Calculations on rhombohedral HfGeO$_4$ in R$\bar{3}$m, No. 166 with revTPSS yield a calculated band gap of 1.5 eV.
With MACE-MPA-0 (machine-learned potential), we obtain for Cu3NbSe2S2 in Cmm2 a mean atomic volume of 22 Å3/atom.